DFT results

PtNi3CuAl3 (P4mm), Co substituting for Pt, 1 in 4 by r2SCAN -> length of lattice vector a 2.886 Å, unit cell dimension c 11.50 Å, average bond length at the dopant site (14 nearest neighbors) 2.690 Å, atomic volume change ΔΩ/Ω0 -1.340 %
Ba₅SbP₂ (Fmmm), point defect As_P, site fraction 1/8 by PBEsol -> substitution energy -0.10 eV